According to PBEsol, SrCa2YTe4 in P2/m has a near-Fermi-level density of states (DOS, window half-width ≈ 0.2 eV) of 0.293 states/eV per atom, a Voigt–Reuss–Hill shear modulus of 26.66 GPa, a VRH Young's modulus of 66.82 GPa, a Hill-averaged Poisson ratio of 0.253, a speed of sound (longitudinal, polycrystalline) of 3.971 km/s and a speed of sound (shear waves, polycrystal) of 2.283 km/s.

At the PBEsol level, Ba2PtCoSb2 in P-6m2 shows an enthalpy of formation of -0.63 eV atom⁻¹.